First-principles data

With r2SCAN+rVV10, we obtain for rutile TiO2 with 1 La for Ti and 1 F for O in 8 formula units (lowest arrangement found, stress-free, space group P1) (remark: not checked against measurements; the rutile cell is partly reconstructed) an effective coordination number of La of 5.7, a largest displacement of La from its ideal site of 0.50 Å, a largest displacement of O from its ideal site of 0.51 Å and a largest displacement of F from its ideal site of 0.32 Å.
With r2SCAN+rVV10, we obtain for vacancy-compensated La-doped Pca2₁ Hf0.75Zr0.25O2, La on 12.5% of cation sites and vacancies on 3.12% of O sites (fully relaxed, single Hf21Zr7La4O62 SQS) an effective coordination number of La of 7.2, a mean bond length of La of 2.431 Å, an effective coordination number of Hf of 6.5, a mean bond length of Hf of 2.127 Å, an effective coordination number of Zr of 6.2 and a mean bond length of Zr of 2.128 Å.
Calculations on t-Hf0.5Zr0.5O2 (space group P42/nmc) with 6.25% La on cation sites, 1.56% compensating V_O and 3.12% uncompensated V_O, each per O site (fully relaxed, single Hf15Zr15La2O61 SQS) with r2SCAN+rVV10 (remark: the tetragonal cell is distorted, and is tetragonal only on average) yield an effective coordination number of La of 7.2, a mean bond length of La of 2.426 Å, an effective coordination number of Hf of 6.4, a mean bond length of Hf of 2.127 Å, an effective coordination number of Zr of 6.5 and a mean bond length of Zr of 2.157 Å.
Calculations on antipolar orthorhombic (Pbca) HfO2 with La on 12.5% of the cation sites and Mo on 6.25% of the cation sites (stress-free, one quasi-random Hf26La4Mo2O64 cell) with r2SCAN+rVV10 yield an effective coordination number of La of 6.9, a mean bond length of La of 2.381 Å, an effective coordination number of Hf of 6.6, a mean bond length of Hf of 2.136 Å, an effective coordination number of Mo of 5.6 and a mean bond length of Mo of 1.929 Å.
With r2SCAN+rVV10, we obtain for monoclinic (P21/c) HfO2 with La on 6.25% of the cation sites and compensating vacancies on 1.56% of the O sites (clamped to the polar phase's (111) plane at +2% biaxial strain, in its own lowest orientation, one quasi-random Hf30La2O63 cell) an effective coordination number of La of 6.1, a mean bond length of La of 2.368 Å, an effective coordination number of Hf of 6.6, a mean bond length of Hf of 2.124 Å, an effective coordination number of O of 3.3 and a mean bond length of O of 2.127 Å.
Calculations on antipolar ZrO2 (orthorhombic, Pbca, No. 61) with site occupancies of 3.12% La (cation) and 1.56% F (anion) (fully relaxed, single Zr31LaO63F SQS) with r2SCAN+rVV10 yield an effective coordination number of La of 6.9, a mean bond length of La of 2.366 Å, an effective coordination number of Zr of 6.8, a mean bond length of Zr of 2.151 Å, an effective coordination number of O of 3.4 and a mean bond length of O of 2.151 Å.
Calculations on non-polar orthorhombic (Pbcn) Hf0.5Zr0.5O2 with La on 3.12% of the cation sites and Ta on 3.12% of the cation sites (stress-free, one quasi-random Hf15Zr15LaTaO64 cell) with r2SCAN+rVV10 yield an effective coordination number of La of 6.3, a mean bond length of La of 2.376 Å, an effective coordination number of Hf of 5.8, a mean bond length of Hf of 2.081 Å, an effective coordination number of Zr of 5.8 and a mean bond length of Zr of 2.097 Å.
With r2SCAN+rVV10, we obtain for antipolar orthorhombic (Pbca) Hf0.5Zr0.5O2 doped with 6.25 cat.% La, charge-compensated by oxygen vacancies on 1.56% of the O sites (in-plane lattice fixed to the polar phase's (001) plane at -1% biaxial strain, most stable orientation of this phase, one Hf15Zr15La2O63 special quasirandom structure) an effective coordination number of La of 6.5, a mean bond length of La of 2.385 Å, an effective coordination number of Hf of 6.8, a mean bond length of Hf of 2.129 Å, an effective coordination number of Zr of 6.6 and a mean bond length of Zr of 2.141 Å.
With r2SCAN+rVV10, we obtain for polar orthorhombic (Pca21) ZrO2 with La on 6.25% of the cation sites and compensating vacancies on 1.56% of the O sites ((001) film at +1% biaxial strain, one quasi-random Zr30La2O63 cell) an effective coordination number of La of 6.6, a mean bond length of La of 2.403 Å, an effective coordination number of Zr of 6.5, a mean bond length of Zr of 2.149 Å, an effective coordination number of O of 3.3 and a mean bond length of O of 2.155 Å.
Calculations on monoclinic HfO2 (P21/c) alloyed with La and Ta at 6.25% and 6.25% of the metal sites, respectively (fully relaxed, single Hf28La2Ta2O64 SQS) with r2SCAN+rVV10 yield an effective coordination number of La of 6.7, a mean bond length of La of 2.348 Å, an effective coordination number of Hf of 6.7, a mean bond length of Hf of 2.129 Å, an effective coordination number of Ta of 6.5 and a mean bond length of Ta of 2.044 Å.
With r2SCAN+rVV10, we obtain for SrTiO3 (perovskite, 4 f.u. cell, 1 La in place of Sr, 1 Al in place of Ti) (coherent epitaxial (001) film on LaNiO3, most stable of the arrangements tested, P2 structure) (remark: not checked against measurements; for one orientation of the dopants) an effective coordination number of La of 10.8, a largest displacement of La from its ideal site of 0.09 Å, a mean bond length of Ti of 1.941 Å, a shortest bond of Ti of 1.923 Å, an effective coordination number of Ti of 6 and a largest displacement of Ti from its ideal site of 0.03 Å.
With r2SCAN+rVV10, we obtain for SrTiO3 (perovskite, 8 f.u. cell, 1 La in place of Sr, 1 Al in place of Ti) (single SQS, zero stress, space group P1) (remark: not checked against measurements) an effective coordination number of La of 11.0, a largest displacement of La from its ideal site of 0.11 Å, a mean bond length of Ti of 1.949 Å, a shortest bond of Ti of 1.923 Å, an effective coordination number of Ti of 6 and a largest displacement of Ti from its ideal site of 0.03 Å.
With r2SCAN+rVV10, we obtain for m-ZrO2 (space group P21/c) with substitutional La at 12.5% and Si at 6.25% of cation sites plus charge-compensating vacancies at 3.12% of O sites (fully relaxed, single Zr26La4Si2O62 SQS) an effective coordination number of La of 6.5, a mean bond length of La of 2.394 Å, an effective coordination number of Zr of 6.3, a mean bond length of Zr of 2.134 Å, an effective coordination number of Si of 4.0 and a mean bond length of Si of 1.663 Å.
Calculations on a (111) superlattice of perovskite SrTiO3 and LaAlO3 (2 and 2 cation planes in turn, stress-free, space group R3) with r2SCAN+rVV10 (remark: not checked against measurements; functionals give different space groups) yield an effective coordination number of La of 11.1, a largest displacement of La from its ideal site of 0.04 Å, a mean bond length of Ti of 1.940 Å, a shortest bond of Ti of 1.902 Å, an effective coordination number of Ti of 5.9 and a largest displacement of Ti from its ideal site of 0.10 Å.
Calculations on m-HfO2 (space group P21/c) with substitutional La at 6.25% and Al at 6.25% of cation sites plus charge-compensating vacancies at 3.12% of O sites (fully relaxed, single Hf28La2Al2O62 SQS) with r2SCAN+rVV10 yield an effective coordination number of La of 6.9, a mean bond length of La of 2.398 Å, an effective coordination number of Hf of 6.5, a mean bond length of Hf of 2.121 Å, an effective coordination number of Al of 4.6 and a mean bond length of Al of 1.893 Å.
Calculations on the tetragonal (P42/nmc) phase of ZrO2 doped with La on 12.5% of cation sites, with 3.12% of the O sites vacant for charge compensation (in-plane lattice fixed to the polar phase's (001) plane at -2% biaxial strain, most stable orientation of this phase, one Zr28La4O62 special quasirandom structure) with r2SCAN+rVV10 (remark: the tetragonal cell is distorted, and is tetragonal only on average) yield an effective coordination number of La of 7.5, a mean bond length of La of 2.423 Å, an effective coordination number of Zr of 6.7, a mean bond length of Zr of 2.149 Å, an effective coordination number of O of 3.4 and a mean bond length of O of 2.164 Å.
Calculations on tetragonal (P42/nmc) Hf0.5Zr0.5O2 co-doped with La on 3.12% and Sc on 3.12% of the cation sites, with compensating vacancies on 1.56% of the O sites (fully relaxed, single Hf15Zr15LaScO63 SQS) with r2SCAN+rVV10 (remark: the tetragonal cell is distorted, and is tetragonal only on average) yield an effective coordination number of La of 7.5, a mean bond length of La of 2.450 Å, an effective coordination number of Hf of 6.6, a mean bond length of Hf of 2.132 Å, an effective coordination number of Zr of 6.7 and a mean bond length of Zr of 2.151 Å.
With r2SCAN+rVV10, we obtain for antipolar orthorhombic (Pbca) ZrO2 with La on 6.25% of the cation sites, Al on 6.25% of the cation sites and compensating vacancies on 3.12% of the O sites (stress-free, one quasi-random Zr28La2Al2O62 cell) an effective coordination number of La of 6.8, a mean bond length of La of 2.410 Å, an effective coordination number of Zr of 6.6, a mean bond length of Zr of 2.141 Å, an effective coordination number of Al of 5.4 and a mean bond length of Al of 1.933 Å.
Calculations on (La, Nb)-codoped t-Hf0.5Zr0.5O2 (P42/nmc) with dopants on 12.5% and 12.5% of cation sites, respectively (fully relaxed, single Hf12Zr12La4Nb4O64 SQS) with r2SCAN+rVV10 yield an effective coordination number of La of 7.9, a mean bond length of La of 2.426 Å, an effective coordination number of Hf of 6.7, a mean bond length of Hf of 2.148 Å, an effective coordination number of Zr of 6.5 and a mean bond length of Zr of 2.150 Å.
With r2SCAN+rVV10, we obtain for (La, Mo)-codoped t-HfO2 (P42/nmc) with dopants on 6.25% and 3.12% of cation sites, respectively (fully relaxed, single Hf29La2MoO64 SQS) (remark: the tetragonal cell is distorted, and is tetragonal only on average) an effective coordination number of La of 7.8, a mean bond length of La of 2.413 Å, an effective coordination number of Hf of 6.6, a mean bond length of Hf of 2.136 Å, an effective coordination number of Mo of 4.8 and a mean bond length of Mo of 1.866 Å.
Calculations on tetragonal (P42/nmc) Hf0.5Zr0.5O2 with La on 12.5% of the cation sites and compensating vacancies on 3.12% of the O sites (clamped to the polar phase's (001) plane at -2% biaxial strain, in its own lowest orientation, one quasi-random Hf14Zr14La4O62 cell) with r2SCAN+rVV10 (remark: the tetragonal cell is distorted, and is tetragonal only on average) yield an effective coordination number of La of 7.6, a mean bond length of La of 2.431 Å, an effective coordination number of Hf of 6.6, a mean bond length of Hf of 2.126 Å, an effective coordination number of Zr of 6.6 and a mean bond length of Zr of 2.138 Å.
With r2SCAN+rVV10, we obtain for perovskite SrTiO3 with 1 La for Sr and 1 Al for Ti in 4 formula units (lowest arrangement found, (001) film at -3% biaxial strain, space group P2) (remark: not checked against measurements; for one orientation of the dopants) an effective coordination number of La of 10.6, a largest displacement of La from its ideal site of 0.09 Å, a mean bond length of Ti of 1.932 Å, a shortest bond of Ti of 1.903 Å, an effective coordination number of Ti of 5.9 and a largest displacement of Ti from its ideal site of 0.05 Å.
Calculations on polar orthorhombic (Pca21) Hf0.5Zr0.5O2 with La on 6.25% of the cation sites, Si on 3.12% of the cation sites and compensating vacancies on 1.56% of the O sites (stress-free, one quasi-random Zr15Hf14La2SiO63 cell) with r2SCAN+rVV10 yield an effective coordination number of La of 6.9, a mean bond length of La of 2.395 Å, an effective coordination number of Hf of 6.5, a mean bond length of Hf of 2.126 Å, an effective coordination number of Zr of 6.6 and a mean bond length of Zr of 2.144 Å.
Calculations on tetragonal (P42/nmc) HfO2 co-doped with La on 6.25% and Ce on 3.12% of the cation sites, with compensating vacancies on 1.56% of the O sites (fully relaxed, single Hf29La2CeO63 SQS) with r2SCAN+rVV10 (remark: the tetragonal cell is distorted, and is tetragonal only on average) yield an effective coordination number of La of 7.9, a mean bond length of La of 2.443 Å, an effective coordination number of Hf of 6.7, a mean bond length of Hf of 2.136 Å, an effective coordination number of Ce of 7.5 and a mean bond length of Ce of 2.333 Å.